Simulation summary

formula & symmetry & theory & EFG Vzz (Si) [×10²¹ V/m²] & Si-site field-gradient asymmetry parameter \\
\hline
YZnSi & P63/mmc & r²SCAN & 0.09 & 0.00 \\